KRbNa₂ZrTe₄ (space group P2) / AM05 (remark: doubtful: it includes the strain energy of another functional's geometry) / formation energy from the elements: -0.9 eV per atom
BaMg₂AgZn (space group I4mm) / AM05 / formation energy from the elements: -0.1 eV per atom
Sc2Te3 (space group C2/c) / LAK (remark: doubtful: it includes the strain energy of another functional's geometry) / formation energy from the elements: -1.2 eV per atom
Cs₃KLi₂P₂ (space group Pm) / PET-OMat-S+D3(BJ) (machine-learned potential) / formation energy from the elements: -0.4 eV per atom
Ca₂ZrSnN₄ (space group P2/m) / HSE06 hybrid DFT / formation energy from the elements: -1.0 eV per atom
CdI2-type SnSe₂ / r2SCAN meta-GGA (remark: doubtful: it includes the strain energy of another functional's geometry) / formation energy from the elements: -0.4 eV per atom [experiment: formation enthalpy = -124.7 kJ/mol (298 K)]
CaAuSi₃ (space group I4mm) / PET-MAD-S 1.6 (machine-learned potential) / formation energy from the elements: -0.3 eV per atom
B₇P₂As₃Sb₂ (space group R3m) / PET-MAD-S 1.6 (machine-learned potential) / formation energy from the elements: 0.0 eV per atom
CuGaAl (space group P4/nmm) / PET-MAD-S 1.6 (machine-learned potential) / formation energy from the elements: -0.2 eV per atom
Ti₂MoAlN₂ (space group Imm2) / MS0 / formation energy from the elements: -0.8 eV per atom
In₂SnTe₅ (space group P1) / HSE06 hybrid DFT (remark: doubtful: it includes the strain energy of another functional's geometry) / formation energy from the elements: -0.3 eV per atom
TaRuCu (space group I4mm) / r2SCAN meta-GGA / formation energy from the elements: -0.2 eV per atom
AgGaSnS₄ (space group I-4) / mBEEF / formation energy from the elements: -0.5 eV per atom
LiHg₂TlTe₂Se₂ (space group C2) / DFT-LDA (remark: doubtful: it includes the strain energy of another functional's geometry) / formation energy from the elements: -0.3 eV per atom
ReB₃ (space group R-3m) / WC / formation energy from the elements: -0.1 eV per atom
SrAgZnAl₂ (space group Imm2) / HSE06 hybrid DFT (remark: doubtful: it includes the strain energy of another functional's geometry) / formation energy from the elements: -0.2 eV per atom
V₆AlSn (space group Amm2) / r²SCAN+rVV10 (remark: doubtful: it includes the strain energy of another functional's geometry) / formation energy from the elements: -0.1 eV per atom
MgLaRu₂Ge₂ (space group P4mm) / r2SCAN meta-GGA / formation energy from the elements: -0.6 eV per atom
MgZrCu₄ (space group F-43m) / HSE06 hybrid DFT (remark: doubtful: it includes the strain energy of another functional's geometry) / formation energy from the elements: -0.1 eV per atom
Ti3TaNb2Mo3Al3 (space group Cmm2) / HSE06 hybrid DFT / formation energy from the elements: -0.3 eV per atom
TiCuZnAl (space group F-43m) / HSE06 hybrid DFT / formation energy from the elements: -0.2 eV per atom
TaMoSSe₃ (space group P3m1) / rev-vdW-DF2 / formation energy from the elements: -0.8 eV per atom
Cd2Pb2P3Sb (space group C2) / r²SCAN+rVV10 / formation energy from the elements: 0.1 eV per atom
La2Pd2GaAs (space group P-6m2) / PET-OMAD-S (machine-learned potential) / formation energy from the elements: -1.0 eV per atom
Ba2CuO2F (space group R-3m) / DFT (PBEsol) / formation energy from the elements: -2.4 eV per atom
Cd₂MgZn₃Te₆ (space group P1) / r2SCAN meta-GGA / formation energy from the elements: -0.6 eV per atom
MoSTe (space group P-6m2) / RPA@PBEsol (remark: doubtful: it includes the strain energy of another functional's geometry) / formation energy from the elements: -0.6 eV per atom
W₂Ru₆AlGa₃ (space group I4mm) / r2SCAN meta-GGA / formation energy from the elements: -0.3 eV per atom
CuAl4InO8 (space group R3m) / DFT (PBEsol) / formation energy from the elements: -2.4 eV per atom
Pt3In2Te2 (space group R-3m) / DFT (PBEsol) / formation energy from the elements: -0.3 eV per atom
Mg₂Hg₂TeSe₃ (space group Fmm2) / PET-MAD-S 1.6 (machine-learned potential) / formation energy from the elements: -0.8 eV per atom
Sb₃Ga₂N₄As (space group R3m) / HSE06 hybrid DFT / formation energy from the elements: 0.4 eV per atom